RbAg2CrCl8 in P-1 was studied in r²SCAN+U+rVV10 shifted to the HSE06 gap, where its long-wavelength refractive index equals 2.20, its ε∞ equals 4.82, its refractive index at 589 nm equals 1.81, its long-wavelength refractive-index anisotropy equals 0.751, its birefringence at 589 nm equals 1.186 and its photon energy hν at the 1 per micron onset of direct absorption equals 1.42 eV.